Computed values

compound, space group, case, theory, remark, result
AuAl2 (gold dialuminide), Fm-3m, "Nb diffusing by the vacancy mechanism, on Al's site, paired with a vacancy of Al", DFT-r2SCAN, not checked against measurements; activation energies built on it missed their lab check, "migration energy for three-dimensional diffusion 1.53 eV; peak energy of the highest impurity–vacancy exchange step, measured from the most strongly bound impurity–vacancy pair 1.53 eV"
"(0001) surface of hexagonal La2O3, initially bare, after adsorbing 11.6 HF per square nanometre", -, 1.20 nm² cell, r²SCAN+rVV10, "a rebuilt layer, which a real surface needn't reach; from a provisional projection", "ICOHP(H-O), mean for added H bonded to 1 O -9.39 eV; mean H-O bond order (ICOBI) for added H bonded to 1 O 0.78"
bare Cu(111), -, "C atom (bonded to 3 H and O; C-O 1.42 Å; one of 2 alike) of intact adsorbed Al(OMe)3, coverage 1.14 per nm²", r²SCAN+rVV10, -, d_min(C–H) 1.09 Å; largest bonded C–H distance 1.10 Å; height above the topmost non-hydrogen atom of the adsorbate-free surface 3.0 Å
tungstenite (tungsten(IV) sulfide), P63/mmc, "Mo substitutional on W paired with a C substitutional on S, 2H polytype, at the measured lattice, charge 0, Cs symmetry, local vibrational mode: the 5th highest of 5, mostly of atoms other than the defect's C, in a phonon gap", DFT-r2SCAN, -, fraction of the mode's kinetic energy on a Mo atom 2.02 Å from the defect's C atom 0.44; fraction of the mode's kinetic energy on a W atom 2.02 Å from the defect's C atom 0.09; fractional contribution to the mode kinetic energy from a W atom in the neighbourhood of the defect 0.08; fractional contribution to the mode kinetic energy from a S atom in the neighbourhood of the defect 0.07; fraction of the mode's kinetic energy on a W atom 2.01 Å from the defect's C atom 0.02
α-quartz silicon(IV) oxide, -, "Zr substitutional on Si paired with a C substitutional on Si, charge +1, spin 1/2, about C1 symmetry, nucleus: Si with 4 O at 1.60 to 1.68 Å, 1.68 Å from the atom with the most spin", DFT-HSE06, the isotropic part lacks core polarization, ²⁹Si A-tensor principal component of least magnitude 36.3 MHz; ²⁹Si A-tensor principal component of second-largest magnitude 38.8 MHz; silicon-29 hyperfine interaction along the principal axis of strongest coupling 39.4 MHz
amorphous In-Ga oxide (In:Ga = 3:1), -, "O atom (bonded to 4 In; 3.21 Å from the defect) at an O vacancy (charge 0; the missing O was bonded to 4 In; nearest metals In at 1.7 Å, In at 2.2 Å, In at 2.4 Å, In at 2.8 Å and In at 3.3 Å)", HSE06 on r²SCAN geometries, such values missed their lab check; a learned potential made the glass; it may ionize in a larger cell, ¹⁷O C_Q 2.78 MHz
amorphous phase of In-Ga-Zn-O with 1:4:1 cation stoichiometry, -, "O atom (neighbours Ga at 1.81 Å (which has 4 O), Ga at 1.92 Å (6 O), Ga at 1.94 Å (5 O)), defect-free, quenched sample 4", r²SCAN ΔSCF, not checked against measurements; a learned potential made the glass, "E_B(O 1s) − ⟨E_B(O 1s, defect-free film)⟩ 0.15 eV"
baddeleyite-type hafnium(IV) oxide, -, "N substitutional on O paired with a Ca substitutional on Hf, charge -2, spin 1/2, on the O site with 4 Hf at a mean 2.20 Å, about C1 symmetry, nucleus: Ca with 6 O at 2.18 to 2.36 Å and 1 N at 2.48 Å, part of the defect, 2.48 Å from the atom with the most spin", PBEsol on HSE06 geometries, the isotropic part lacks core polarization, a_iso for calcium-43 -4.45 MHz; anisotropic ⁴³Ca hyperfine constant b (A∥ = a + 2b) -2.40 MHz
zinc-blende ZnS, F-43m, interstitial Ru, DFT-HSE06, a lower state may be missing; less sure for a partly filled d or f shell; the host's gap may be too narrow; this method missed its lab check, (+/2+) thermodynamic transition level above the valence band edge 1.30 eV; (+/2+) thermodynamic transition level below the conduction band edge 2.08 eV; (0/+) thermodynamic transition level above the valence band edge 2.19 eV; (0/+) thermodynamic transition level below the conduction band edge 1.19 eV
alpha-quartz GeO2, P3121, "Al on Ge's site next to interstitial H, charge +1, spin 1/2, about C1 symmetry", DD-PBE0 on HSE06 geometries, "HSE06, which gave the structure, may spread the hole too far", integrated spin density summed over all Al sites -0.01 electrons; integrated spin density summed over all Ge sites -0.01 electrons; integrated spin density summed over all H sites 0.00 electrons; integrated spin density summed over all O sites 1.02 electrons
gaseous Ge(OMe)2, -, name: dimethoxogermanium, binary-encounter-Bethe (BEB) theory on G0W0 levels//ωB97X-D3(BJ), not checked against measurements, E(σ_max) for electron-impact ionization 77 eV
monoclinic zirconium(IV) oxide, P21/c, "Ba substitutional on Zr, charge -1, spin 1/2, about C1 symmetry, nucleus: Zr with 7 O at 2.02 to 2.35 Å, 2.14 Å from the atom with the most spin", DD-PBE0 on HSE06 geometries, this charge is never the stable one; the isotropic part lacks core polarization, ⁹¹Zr dipolar hyperfine term T (A∥ = a_iso + 2T) -2.24 MHz